the gas-phase dissociation TiCl3(NHMe) → TiCl3 + NHMe by B2GP-PLYP-D3(BJ)//ωB97X-D3(BJ) (remark: not checked against measurements) -> bond dissociation energy at 0 K 3.46 eV
SnCl₃(OAc)(g) dissociating to SnCl₃(g) and OAc(g) by B2GP-PLYP-D3(BJ)//ωB97X-D3(BJ) (remark: not checked against measurements) -> bond dissociation energy at 0 K 3.59 eV